Calculated properties

r2SCAN-L gives B1 zinc monoselenide a formation enthalpy of -0.48 eV atom⁻¹. As measured, ZnSe (F-43m) has a formation enthalpy of -38 kcal/mol, or -0.824 eV/atom (298 K).
rev-vdW-DF2 gives HfWS₄ (hafnium tungsten sulfide) in C2/m, no. 12 a formation enthalpy of -1.13 eV atom⁻¹.
DFT-LDA gives Rb₂Sb₂TeSe₃ in P1, no. 1 (remark: doubtful: it includes the strain energy of another functional's geometry) a formation enthalpy of -0.61 eV atom⁻¹.
r²SCAN gives Ruddlesden–Popper Sr₄V₃O₁₀ (remark: not the ground state) a formation enthalpy of -3.08 eV atom⁻¹.
r2SCAN+rVV10 predicts that C₈H₆I₂N₂ in Pca2₁, no. 29 (remark: doubtful: it includes the strain energy of another functional's geometry) has a formation enthalpy of -0.04 eV atom⁻¹.
HSE predicts that the Nb-Au compound Nb₄Au₃ in P6/mmm, no. 191 has a formation enthalpy of 0.06 eV atom⁻¹.
MACE-MPA-0+D3(BJ) (machine-learned potential) predicts that PtN₂O₂ in R-3m, no. 166 (remark: doubtful: it relaxed to a cell whose proportions differ from the given one's by over 8%) has a formation enthalpy of -0.37 eV atom⁻¹.
optPBE-vdW predicts that the Ni-Ag compound NiAg₃ in P4/nmm, no. 129 (remark: doubtful: it includes the strain energy of another functional's geometry) has a formation enthalpy of 0.11 eV atom⁻¹.
OFR2 gives the Ir-Ni compound Ir₇Ni in Fm-3m, no. 225 (remark: doubtful: it includes the strain energy of another functional's geometry) a formation enthalpy of 0.04 eV atom⁻¹.
RPA@r2SCAN predicts that BaZrN₂ (barium zirconium nitride) in I-42d, no. 122 has a formation enthalpy of -1.30 eV atom⁻¹.
GGA-PBEsol predicts that lead zinc tungstate in I4/m, no. 87 has a formation enthalpy of -1.68 eV atom⁻¹.
vdW-DF gives Sc4AuCu2Ga in R-3m (remark: doubtful: it includes the strain energy of another functional's geometry) a formation enthalpy of -0.52 eV atom⁻¹.
MACE-MPA-0 (machine-learned potential) gives the W-Ru-Ni compound W₂Ru₅Ni in Amm2, no. 38 a formation enthalpy of -0.06 eV atom⁻¹.
DFT-LDA gives BaPdCl₆ (barium palladium chloride) in R-3m, no. 166 (remark: doubtful: it includes the strain energy of another functional's geometry) a formation enthalpy of -1.42 eV atom⁻¹.
optB88-vdW gives Ca2ScIn9 in I4/mmm (remark: doubtful: it includes the strain energy of another functional's geometry) a formation enthalpy of -0.31 eV atom⁻¹.
SOGGA gives Mn3Ir4 in I4/mmm (remark: doubtful: it includes the strain energy of another functional's geometry) a formation enthalpy of -0.08 eV atom⁻¹.
GGA-PBEsol predicts that BaGdO6I in P312 has a formation enthalpy of -2.03 eV atom⁻¹.
MACE-MPA-0+D3(BJ) (machine-learned potential) gives HgZnSeTe in P1, no. 1 (P1-ordered, unlike-pair fraction 58%) a formation enthalpy of -0.32 eV atom⁻¹.
GGA-PBEsol gives PbGaF₅ (lead gallium fluoride) in C2/c, no. 15 a formation enthalpy of -2.52 eV atom⁻¹.
PET-OMAD-S (machine-learned potential) predicts that Mo₂ZrTiSi₄ (molybdenum zirconium titanium silicide) in Pm, no. 6 has a formation enthalpy of -0.63 eV atom⁻¹.
SCAN+rVV10 predicts that TaNbFe4Pt2 in P4/mmm (spins ferromagnetic) (remark: doubtful: it includes the strain energy of another functional's geometry) has a formation enthalpy of -0.38 eV atom⁻¹.
r²SCAN gives the Ta-Nb-Ni-Al compound TaNb₂Ni₂Al₇ in Cm, no. 8 a formation enthalpy of -0.31 eV atom⁻¹.
GGA-PBEsol gives the V-Cu compound VCu₂ in Cmcm, no. 63 a formation enthalpy of 0.17 eV atom⁻¹.
SevenNet-0 (machine-learned potential) predicts that Cd5Se4Te in R3m has a formation enthalpy of -0.59 eV atom⁻¹.